At the r2SCAN+rVV10 level, the reaction Si-Si + NH3 → Si-NH2 + H-Si of one molecule with one Si-Si bond in x = 1.5 composition of a-SiOₓ modeled by Si$_{44}$O$_{66}$ (at one 2.33 Å bond picked as typical, with the attacked Si bonded to 3 O and 1 Si, and the leaving Si to 1 O and 3 Si at angles of 104°, 108° and 114° to the bond, with the molecule beside it, before it reacts) (remark: the glass is a bond-switching model; other bonds change too) shows a Bader charge on the attacked Si atom of 2.28 e, a leaving Si Bader charge of 1.02 e, a partial charge (Bader) on the molecule's N of -1.33 e and a QTAIM charge of the transferred H atom of 0.47 e.
According to RPBE//r2SCAN+rVV10, the reaction O-Si(nPr)Cl2* + H2O → O-Si(nPr)Cl(OH)* + HCl (co-reactant's ligand exchange; following O-H* + Si(nPr)Cl3 → O-Si(nPr)Cl2* + HCl; the grafted Si is bonded to one O of the surface) on amorphous SiO$_2$ with 4.1 OH groups per square nanometer (1.45 nm² simulation cell) (remark: not checked against measurements; one patch of a glass that a learned potential made) has an adsorption energy of the reactant before it reacts (negative values mean binding) of -0.06 eV, an energy of reaction between isolated reactants and isolated products of -0.06 eV, an E(adsorbed products) − E(separated reactants), before desorption of -0.03 eV and a ΔE$_{des}$ of the gaseous product of -0.03 eV.
According to r2SCAN+rVV10//rev-vdW-DF2, CH$_3$CH$_2$CH$_3$/HfSi(210) (Si termination, lattice parameters b < c < a) (remark: the same calculation in rev-vdW-DF2 missed its lab check on binding energies) has a ΔG of adsorption at 200 °C and a pressure of 10 Pa, harmonic adsorbate model of 0.57 eV, a ΔG of adsorption at 300 °C and a pressure of 10 Pa, harmonic adsorbate model of 0.80 eV and a ΔG of adsorption at 400 °C and a pressure of 10 Pa, harmonic adsorbate model of 1.02 eV.
At the GGA-PBEsol level, W segregated at the Σ5 (310)[001] symmetric tilt grain boundary in fcc Ir (1 solute atom per 0.94 nm²) (remark: the same calculation in r2SCAN missed its lab check) shows a ΔE$_{seg}$ for the most stable segregation site, bulk Ir substitutional reference (negative = attractive) of -0.31 eV.
At the CCSD(T)//ωB97X-D3(BJ) level, the addition reaction MoO$_2$F$_2$ + CH$_3$OH → MoO(CH$_3$O)(OH)F$_2$ in the gas phase (remark: not checked against measurements) shows a 298 K reaction enthalpy of -35.2 kJ mol⁻¹.
At the optB86b-vdW on r2SCAN geometries level, W diffusing by the vacancy mechanism in molybdenum mononitride [Pnma] (on the Mo site, paired with a V_Mo, axes b < c < a) (remark: the same calculation in r2SCAN missed its lab check; the perfect host can distort, which makes this less sure) shows an E$_a$ for diffusion at constant c$_v$ of 2.82 eV.
According to LAK on r2SCAN geometries, an O atom (bonded to 1 In and 2 Ga; 3.10 Å from the defect) at an O vacancy (charge 0; the missing O was bonded to 3 In and 1 Ga; nearest metals In at 1.5 Å, In at 2.1 Å, In at 2.4 Å, Ga at 2.8 Å and In at 3.7 Å) in amorphous phase of InGaZnO$_4$ (270 K/ps quench) (remark: such values missed their lab check; a learned potential made the glass) has a NQCC C_Q for ¹⁷O of 4.87 MHz.
At the r2SCAN+rVV10 level, an SnS-type monolayer of SnS (at +1% biaxial strain, relaxed from a polar start) (remark: not checked against measurements) shows a shortest Sn–S interatomic distance for Sn with 5 neighbours of 2.57 angstrom and a d$_{max}$(Sn–S) for 5-coordinated Sn of 3.34 angstrom.
At the PBEsol (partly with r2SCAN force constants) + T-matrix and Boltzmann transport level, a Bi-on-Al substitution in sapphire (aluminum(III) oxide) (charge state 0, orientational average) (remark: the same calculation in r2SCAN missed its lab check; may not be converged in the phonon mesh) shows a κ$_L$ at 300 K with 1 × 10¹⁷ defects/cm³ of 36.4 W/mK, a phonon thermal conductivity at 300 K and a defect density of 1 × 10¹⁸ cm⁻³ of 36.0 W/mK, a κ$_{lat}$(300 K) at a defect concentration of 1×10¹⁹ cm⁻³ of 33.2 W/mK, a phonon thermal conductivity at 300 K and a defect density of 1 × 10²⁰ cm⁻³ of 23.0 W/mK and a κ$_{lat}$(300 K) at a defect concentration of 1×10²¹ cm⁻³ of 8.78 W/mK.
At the HSE06 on r2SCAN geometries level, an In atom (neighbours O at 2.07, 2.11, 2.12 and 2.13 Å; H at 1.89 Å; nearest metal In at 3.25 Å; 1.89 Å from the defect) at an O vacancy holding one H (charge +1; as H on metal; the missing O was bonded to 3 In and 1 Zn; nearest metals In at 2.1 Å, In at 2.3 Å, Zn at 2.4 Å, In at 2.7 Å and Zn at 3.1 Å) in amorphous InGaZnO_x (In/Ga/Zn molar ratio 4/2/3) (remark: such values missed their lab check, which had only other elements; a learned potential made the glass) shows a ¹¹⁵In nuclear quadrupole coupling constant (C_Q) of -233 MHz and an asymmetry parameter η of the electric field gradient tensor of 0.84.
According to rev-vdW-DF2, the reaction H2* + Cl* → HCl* + H* on Si-terminated NiSi2(111) has a d$_{TS}$(H–H) of the breaking bond of 1.05 angstrom, a d$_{TS}$(H-Cl), forming bond of 1.55 angstrom, a modulus of the imaginary harmonic frequency of the transition structure on a rigid slab of 711 cm-1, a Bader charge on the adsorbate in the transition state (net) of -0.62 e and a ZPE correction to E$_a$,fwd of 0.00 eV.
According to r2SCAN + Landauer transport, the Σ57 (774)[1-10] symmetric tilt grain boundary in bcc W (remark: this method missed its lab check; may not be converged) has an areal resistance of 1.59 fΩ m², a 1 − T̄ (T̄ = mean electron transmission probability) of 57.1 % and a ballistic Landauer conductance per unit area of 0.3590 ×10¹⁵ S/m².
According to optB88-vdW//rev-vdW-DF2, the elementary step Zn(C$_2$H$_5$)$_2$* → Zn(C$_2$H$_5$)* + C$_2$H$_5$* on Rh(111) at an Cl precoverage of 6.0 nm⁻² (periodic surface cell of 1.01 square nanometres) (remark: the same calculation in rev-vdW-DF2 missed its lab check on clean surfaces' barriers; any barrier to entering the layer is left out) has a transition-state energy relative to the gas-phase reactant of -0.85 eV.
At the harmonic transition-state theory on r2SCAN+rVV10//rev-vdW-DF2 level, the dissociation of SiI$_2$N(C(CH$_3$)(NCH(CH$_3$)$_2$))(CH(CH$_3$)$_2$)* into iPr-amd* and SiI$_2$* on Si-terminated CoSi$_2$(111) (iPr-amd: N,N'-diisopropylacetamidinate) (remark: the same calculation in rev-vdW-DF2 missed its lab check on barriers) shows a log10 of the forward rate constant in s⁻¹ at 200 °C of 4.7, a log10 of the forward rate constant in s⁻¹ at 300 °C of 6.1, a log10 of the forward rate constant in s⁻¹ at 400 °C of 7.1 and a common logarithm of the rate constant of the back reaction in s⁻¹ per site, at 300 °C and unit coverages of 1.9.
According to PBEsol + Boltzmann transport with a constant mean free path, LuAlB$_4$ [Cmmm] (r²SCAN geometry, c < a < b setting) (remark: the same calculation in r2SCAN missed its lab check; so anisotropic that a polycrystal's value can lie far from the mean) has a Hall carrier density at 295 K from the absolute value of the average Hall coefficient of 6.54 ×10²² cm⁻³ and a μ$_H$/λ at 295 K (mean free path λ in nm) of 0.438 cm² V⁻¹ s⁻¹.
According to r2SCAN (VASP), Tl on Ga's site at the coherent twin boundary on (111) in GaP [F-43m] (a rotation twin, charge 0) has a Bader charge on Tl at the site closest to the fault plane of 0.5 e, a d$_{min}$(Tl–P) at the site closest to the fault plane of 2.544 angstrom, a distance of the Tl atom from its nominal position when occupying the site nearest the fault plane of 0.01 angstrom, a QTAIM charge of Tl at a site remote from the fault of 0.5 e, a shortest nearest-neighbour distance d(Tl–P) at a site remote from the fault of 2.540 angstrom and an off-center displacement of Tl far from the fault of 0.00 angstrom.